Calculated properties

formula  system  theory  remark  reaction enthalpy at 298 K [eV]
molybdenum film growth reaction MoCl<sub>4</sub>(g) + 4 SiH(CH<sub>3</sub>)<sub>3</sub>(g) → Mo(s) + 4 SiCl(CH<sub>3</sub>)<sub>3</sub>(g) + 2 H<sub>2</sub>(g)  -  CCSD(T) with measured sublimation enthalpies  -  -4.77
reaction 5/2 Zn(C2H5)2(g) + RuF5(g) → Ru(s) + 5/2 ZnF2(g) + 5/2 C2H4(g) + 5/2 C2H6(g)  -  ωB97M(2) with measured sublimation enthalpies  the same calculation in ωB97M-V missed its lab check  -6.40
reaction Rh(hfac)(CO)2(g) + 7/2 O3(g) → Rh(s) + 5/2 CF2O(g) + 1/2 CO2(g) + 4 CO(g) + 7/2 O2(g) + HF(g)  hfac: hexafluoroacetylacetonate  ωB97M(2) with measured sublimation enthalpies  the same calculation in ωB97M-V missed its lab check  -11.93
reaction TiBr4(g) + 3 Al(CH3)3(g) → Al3Ti(s) + 5/2 C2H6(g) + 4 CH3Br(g)  -  ωB97M-V with measured sublimation enthalpies and rev-vdW-DF2's formation energy of the solid  this method missed its lab check  1.98